Computed values

single Ni adatom on Ni(111) under 3% biaxial compressive strain by RPBE => distance to the nearest Ni atom (at the easiest hop's saddle) 2.27 Å, height above the clean surface's outermost atom (at the easiest hop's saddle) 1.82 Å, Bader charge (at the easiest hop's saddle) 0.11 e, magnitude of its Hirshfeld spin moment (at the easiest hop's saddle) 0.89 μB